{"compound": "TaN", "space_group": "P-62m", "system": "Pd_i migration", "method": "DFT-r2SCAN", "net atomic charge of Pd from Bader analysis, lowest-energy state [e]": -0.92, "Pd magnetic moment in the lowest-energy configuration [μ_B]": 0, "ΔV_rel (ground state) [Å3]": 20.0, "closest Pd-N contact in the lowest-energy structure [Å]": 2.13, "closest Pd-Ta contact in the lowest-energy structure [Å]": 2.32}
{"compound": "gaseous SiH(OSiH3)", "system": "name: hydrido(siloxo)silicon", "method": "G0W0@ωB97X-D3(BJ)//ωB97X-D3(BJ)", "remark": "not checked against measurements", "binding energy of occupied level 9 counted down from the HOMO, degenerate levels counted once [eV]": 31.0}
{"compound": "w-AlN", "system": "nearest-neighbor Y_Al–V_N pair, charge 0, spin 1/2, about Cs symmetry, nucleus: Al with 4 N at 1.88 to 1.93 Å, 4.78 Å from the atom with the most spin", "method": "DFT-HSE06", "remark": "the isotropic part lacks core polarization", "²⁷Al principal hyperfine constant Aii (smallest in magnitude) [MHz]": 8.51, "²⁷Al principal hyperfine constant Aii (middle in magnitude) [MHz]": 8.71, "aluminum-27 A-tensor principal value with the largest magnitude [MHz]": 11.8}
{"compound": "Aurivillius-phase SrBi2Ta2O9", "space_group": "Cmc21", "system": "N on O's site, on the 8b site with 1 Ta neighbours at a mean 1.89 Å", "method": "DFT-HSE06", "shortest N–O separation, defect charge +5 [Å]": 1.21, "N off-site displacement, q = +5 [Å]": 0.42, "shortest N–Ta separation, defect charge -1 [Å]": 1.88, "N off-site displacement, q = -1 [Å]": 0.09}
{"compound": "monoclinic ZrO2", "space_group": "P2_1/c", "system": "nearest-neighbor C_O–Ga_Zr pair, charge +2, spin 1/2, on the O site with 3 Zr at a mean 2.09 Å, about C1 symmetry, nucleus: Ga with 1 C at 1.90 Å and 4 O at 1.93 to 2.04 Å, part of the defect, 1.9 Å from the atom with the most spin", "method": "r2SCAN on HSE06 geometries", "remark": "the isotropic part lacks core polarization; in a test radical the isotropic part was over 25% off the all-electron value", "A_iso(⁶⁹Ga) [MHz]": 303, "⁶⁹Ga anisotropic hyperfine parameter b (A∥ = a + 2b) [MHz]": 14.8}
{"compound": "amorphous In-Ga oxide (In:Ga = 1:5)", "system": "O atom (bonded to 1 In and 2 Ga; 3.94 Å from the defect) at an O vacancy holding one H (charge +1; as H on metal; the missing O was bonded to 1 In and 2 Ga; nearest metals Ga at 1.7 Å, In at 2.1 Å, Ga at 2.3 Å, Ga at 3.2 Å and Ga at 3.4 Å)", "method": "LAK on r2SCAN geometries", "remark": "such values missed their lab check; a learned potential made the glass; the sign means little, as η is near 1", "oxygen-17 quadrupolar coupling C_Q [MHz]": -4.53}
{"compound": "I adsorbed on clean Rh(111), coverage 1.3 nm⁻²", "system": "lateral cell area of 0.75 nm²", "method": "r2SCAN+rVV10", "remark": "its electronic state is in doubt; r2SCAN+rVV10's magnetism here may be an artefact", "⟨q_Bader⟩ before modification, surface Rh sites taking up 1 added I [e]": -0.05, "average Bader charge on surface Rh atoms with 1 added I, after surface modification [e]": -0.02, "dbb(Rh–Rh), mean over intact back bonds, before modification, surface Rh bonded to 1 added I [Å]": 2.668, "average backbond length to Rh after the modification for surface Rh bound to 1 of the added I (intact backbonds only) [Å]": 2.695}
{"compound": "α-cristobalite SiO2 (101) with silanol number αOH = 4.9 nm⁻² (single silanols)", "system": "Si atom (in C8H24GeO2SbSi2; bonded to 3 C and Sb; one of 2 alike) of the adsorbed product of the step O-Ge(OMe)3* + Sb(SiMe3)3 → O-Ge(OMe)2(Sb(SiMe3)2)* + SiMe3(OMe) (earlier: Ge(OMe)4 binds at O-H and loses OMe as MeOH), surface concentration Γ = 0.61 nm⁻²", "method": "HSE06 ΔSCF on r2SCAN+rVV10 geometries", "remark": "its lab check passed, but had no case like this; the product may have lower forms; less sure, as electrons probably drifted into a level that the hole pulls down", "Si 2p3/2 BE (vs. E_vac of the adsorbate-free surface, one-point calibration to experiment) [eV]": 105.90, "Si 2p3/2 BE shift from the substrate signal [eV]": -2.79}